At the DFT (PBEsol) level, a neutral germanium vacancy (V_Ge) in Ca₂Cu₃Ge [P6₃/mmc] (pure-element reservoirs, 36-atom supercell) shows a formation energy of 2.59 eV. At the HSE06 hybrid DFT level, a bismuth substitutional on lead (Bi_Pb) in NaHgPbSb [F4̄3m] (12.5% Bi substitution) shows a calculated E_LUMO − E_HOMO of 0.000 eV. At the DFT (PBEsol) level, the (110) facet of Sc₅FeZn₄ [P4/mmm] (4.6 Å thick film) shows a surface energy per unit area of 1.45 J m-2. According to BEEF-vdW, Hf₅Ru₄Co [P4/mmm] has an electronic DOS in a window of about ±0.2 eV centered on the Fermi energy of 0.416 states/eV per atom. At the DFT (PBEsol) level, an indium substitutional on germanium (In_Ge) in BeHgGeSe₄ [I4̄] (1 out of 5) shows a calculated maximum bandgap in the neighbourhood of the Fermi energy of 0.735 eV and a calculated E_LUMO − E_HOMO of 0.000 eV. At the rVV10 level, ordered WVS₃.₅Se₀.₅ [P1] shows an a-axis length of 3.233 Å, a b of 5.596 Å and a length of lattice vector c of 12.75 Å. At the HSE06 hybrid DFT level, a neutral Ru vacancy (next to 7 Al, 6 Ru and 1 Ta) in TaRu6Al5 [Cmmm] (36-atom cell) shows an electronic DOS in a window of about ±0.4 eV centered on the Fermi energy of 0.439 states/eV per atom. At the r2SCAN meta-GGA level, a tungsten substitutional on tin (W_Sn) in cubic Nb₃Sn (1 out of 8) shows an a-axis length of 5.290 Å, a doped-site bond distance d_avg, averaged over the 12 nearest neighbours of 2.908 Å and a ΔV/V (per-atom volumes) of -0.797 %. According to r²SCAN+SOC, SrV₃O₈ [C2/m] has a total magnetic moment per atom of 0.08 μB/atom. According to DFT-LDA, a palladium substitutional on tungsten (Pd_W) in D019 WIr₃ (1 out of 6) has an electronic DOS in a window of about ±0.4 eV centered on the Fermi energy of 0.690 states/eV per atom. According to HSE06 hybrid DFT, MgTl₂SiTe₂Se₂ [C2] has an E_form of -0.61 eV/atom. According to DFT (PBEsol), MgYPd₂ [P4/mmm] has a bulk modulus B of 100 GPa. According to r²SCAN+SOC, the (101̄0) facet of ordered Ta₀.₅Nb₀.₅W₂ [P3̄m1] (11.7 Å thick film) has a workfunction of 4.22 eV. At the DFT (PBEsol) level, a (101̄0)-oriented film of CaAg₂In (thickness: approx. 8 Å, indexing: ordered cell, substitution: Cd for outermost Ag) shows a workfunction of 3.42 eV. At the r2SCAN meta-GGA level, a chlorine substitutional on tellurium (Cl_Te) in Sc₆IrTe₂ [P31m] (1 out of 12) shows an a-axis length of 7.713 Å, a length of lattice vector c of 3.822 Å, a doped-site bond distance d_avg, averaged over the 9 nearest neighbours of 3.150 Å and a ΔV/V (per-atom volumes) of 0.247 %. According to DFT (PBEsol), the (111) facet of Sc₂Rh₆B [Fm3̄m] (13.7 Å thick film) has a workfunction of 4.73 eV.